Simulation summary

* Mo4S5Te3 [Pm], +2% uniaxial strain along [010]: PET-MAD-S 1.6+D3(BJ) (machine-learned potential) strain energy 4.047 meV per atom, applied uniaxial stress (σ > 0 for tension) 3.098 GPa
* cubic Mo₄GaSe₈, biaxial ε∥ = +1%, (111) plane: DFT-r2SCAN (remark: doubtful: the cells may differ in a second way, such as a distortion that only some of them made, so their differences needn't come from the stated change) maximum local spin moment 0.190 μ_B
* hexagonal Mo3 Re1 S8 [P6̄m2], -1.5% uniaxial deformation along [11̄00]: GFN1-xTB (tight binding) (remark: doubtful: it relaxed to a cell whose proportions differ from the given one's by over 8%) V/N 17.6 Å³/atom
* T′-La₂PdO₄ [I4/mmm]: DFT-PBE (remark: doubtful: it includes the strain energy of another functional's geometry) E_form -2.35 eV per atom